At the r²SCAN level, CuV4S8 (space group F-43m) shows a slope of ln(magnetic moment) vs. ln(volume) of 0.80 and a bulk modulus of 78.3 GPa.